## Cu$_{4}$LuYO$_{8}$ (I-4)
MACE-MPA-0 (machine-learned potential) results
formation energy per atom: -1.8 eV/atom

## C14 TaCo2 (P63/mmc)
HSE results
remark: doubtful: the cells may be in different spin or electronic states, so their differences needn't come from the stated change
mean density of states in a window of roughly ±0.4 eV centred on E$_{F}$: 0.435 states/eV per atom
DOS spin polarization near E$_{F}$: 8.66 %

## Ga$_{2}$AgAsSe$_{2}$ (F222)
GGA-PBEsol results
shear modulus (VRH average): 23.65 GPa
Hill-averaged Young's modulus: 62.99 GPa
ν (Hill average): 0.332
polycrystalline longitudinal elastic wave velocity v$_{l}$: 4.106 km/s
polycrystalline transverse sound velocity: 2.060 km/s
θ$_{D}$ from elastic constants: 239.0 K

## NiZrSi$_{2}$ (Cmcm), Co-for-Ni substitution, 1 out of 8
GGA-PBEsol results
remark: doubtful: it relaxed to a cell whose proportions differ from the given one's by over 8%
mean density of states in a window of roughly ±0.4 eV centred on E$_{F}$: 0.261 states/eV per atom

## Zr$_{3}$HfSe$_{8}$ (R-3m)
GAM results
hole effective mass (harmonic mean over directions): 0.270 m_0

## AgCaSr (C2/m)
GGA-PBEsol results
remark: without LO-TO splitting
top zone-centre optical mode: 171 cm-1

## Sn$_{2}$Zn$_{2}$Ca (I4/mmm)
WC results
remark: doubtful: it includes the strain energy of another functional's geometry
formation energy per atom: -0.3 eV/atom

## In$_{3}$ScS$_{6}$ (P2$_{1}$/m), Y-for-Sc substitution, 1 out of 4
HSE results
remark: doubtful: it includes the strain energy of another functional's geometry
substitutional energy: -1.0 eV

## WTaS$_{2}$Se$_{2}$ (P3m1), Mo-for-W substitution, 1 out of 4
TPSS results
mean density of states in a window of roughly ±0.4 eV centred on E$_{F}$: 0.359 states/eV per atom

## Ta$_{2}$AlLaO$_{8}$ (Cm), F-for-O substitution (site 4 of 8), 12.5% F doping
r²SCAN results
remark: doubtful
lattice parameter a: 14.92 angstrom

## Ni$_{3}$Ba (R-3m), (11-20) slab, 12.2 Å thick layer
r²SCAN results
work function: 2.9 eV

## RuW$_{2}$Se$_{4}$ (P-1)
GGA-PBEsol results
wavenumber of the lowest-lying optical phonon at the Brillouin zone centre (negative if imaginary): 84.16 cm-1

## gadolinium scandium oxide (P2$_{1}$/m)
GGA-PBEsol results
formation energy per atom: -3.5 eV/atom

## Ni$_{2}$HfSi$_{2}$ (P4/nmm), neutral missing Hf atom, 40-site supercell, all Δμ = 0 relative to the elemental phases
GGA-PBEsol results
formation enthalpy: 4.2 eV

## Ga$_{2}$PdSrSi (C2)
r²SCAN results
θ$_{D}$ from elastic constants: 308.9 K

## Cu$_{2}$CoSc$_{3}$ (P4/mmm), Ta-for-Sc substitution (14-fold site), 1 out of 12
HISS results
mean density of states in a window of roughly ±0.4 eV centred on E$_{F}$: 0.456 states/eV per atom
DOS spin polarization near E$_{F}$: 11.28 %
net spin magnetic moment per cell: 2.861 μB
maximum site-projected spin moment: 1.652 μB

## Ir$_{4}$Mn (I4/m)
HSE results
remark: not the ground state
mean density of states in a window of roughly ±0.4 eV centred on E$_{F}$: 0.571 states/eV per atom
DOS spin polarization near E$_{F}$: 20.68 %
maximum site-projected spin moment: 4.101 μB

## TiTe (I41md), neutral Ti vacancy, 36-atom cell, Te-rich
BEEF-vdW results
formation enthalpy: -0.1 eV

## AlIn$_{4}$P$_{2}$As$_{3}$ (Cm), Sn-for-In substitution (site 2 of 4), 1 out of 12
r²SCAN results
lattice parameter a: 7.311 angstrom
b lattice parameter: 4.218 angstrom
c-axis length: 17.35 angstrom
⟨d⟩ from the doped site to its 4 NNs: 2.651 angstrom
per-atom volume change ΔV/V$_{0}$: 1.128 %

## Ni$_{3}$Fe$_{2}$Mn (Amm2)
GGA-PBEsol results
mean density of states in a window of roughly ±0.2 eV centred on E$_{F}$: 1.375 states/eV per atom
DOS spin polarization near E$_{F}$: -2.52 %
maximum site-projected spin moment: 2.665 μB

## Sc3Ga2N5 (Immm), (010) surface, 8.9 Å film
HSE results
surface formation energy: 1.0 J/m²

## Sn$_{2}$PbSe$_{2}$Te (P2$_{1}$), Au-for-Sn substitution, 1 out of 8
HSE results
calculated max. energy gap near E$_{F}$: 0.781 eV
calculated E$_{LUMO}$ − E$_{HOMO}$: 0.000 eV

## Ir$_{2}$Lu$_{2}$O$_{7}$ pyrochlore, neutral missing O atom (next to 2 Ir), calculated in a cell of 44 atoms
BLYP results
mean density of states in a window of roughly ±0.4 eV centred on E$_{F}$: 0.501 states/eV per atom

## LaLi$_{3}$As$_{2}$, (10-10) film, thickness ~11 Å, Cu replacing the outermost Li atoms
HSEsol results
CBM depth below vacuum: 4.5 eV